Nd7ThB48 (P4/mmm) | DFT (r2SCAN) (remark: 4f moments left out) | net magnetic moment μ: 0.00 μB/atom
BaGa$_{2}$SiS$_{6}$ (P1) | TASK | calculated bandgap energy: 4.09 eV; vs observed: BaGa2SiS6 (trigonal, R3): band gap = 3.75 eV